DFT results

Q: What does ωB97M-V//ωB97X-D3(BJ) give for gaseous S(NEtMe)2 (name: bis(ethylmethylamido)sulfur)?
A: The change in the cation's energy on relaxing from the neutral's geometry is -1.03 eV.